Computed values

compound, symmetry, case, theory, remark, result
BaCu₂As₂, P4/nmm, on the lattice of BaCu2Sb2, r²SCAN, doubtful, "near-Fermi-level density of states (DOS, window half-width ≈ 0.2 eV) 0.414 states/eV per atom"
NbAu₂, P6/mmm, +2% biaxial strain in the (0001) plane, rMS-RPBEl, -, "near-Fermi-level density of states (DOS, window half-width ≈ 0.2 eV) 0.316 states/eV per atom; E_strained − E_unstrained 17.26 meV atom⁻¹; mean in-plane stress σ_∥ (positive = tensile) 8.077 GPa"